## MgSi$_2$O$_5$(001) surface (space group Cmcm), 4.8 Å slab
HSE06 results
ionization energy: 8.2 eV

## RhSc$_2$GeSi (space group C2/m), neutral missing Sc atom (6-fold site), 30-atom cell, chemical potentials of the pure elements
PBEsol results
formation energy: 3.4 eV

## SnAuScS$_2$Se (space group Cmcm)
PBEsol results
bulk modulus: 51 GPa

## VNiNa$_2$F$_7$ (space group Imma), neutral missing F atom (next to 1 V), periodic cell with 44 atoms
HSE06 results
remark: not the ground state
theoretical gap between filled and empty levels: 0.620 eV
net spin moment of the cell: 17 μB
largest spin moment on one atom: 2.284 μB

## Sn$_2$Pt(010) surface (space group P2$_1$/c), 6.6 Å slab
HISS results
remark: doubtful: it includes the strain energy of another functional's geometry
surface energy: 0.9 J/m²

## MnV$_2$Ti$_2$(110) surface (space group I4/mmm), 8.5 Å slab
PBEsol results
density of states within about 0.2 eV of the Fermi level: 1.542 states/eV per atom

## SrAsH (space group P21/m), neutral As vacancy, 48-atom cell, from the pure elements
PBEsol results
remark: doubtful
formation energy: 1.6 eV

## Ga$_2$InAs$_2$Sb(100) surface (space group Imm2), 4.2 Å slab
r2SCAN results
ionization energy: 5.2 eV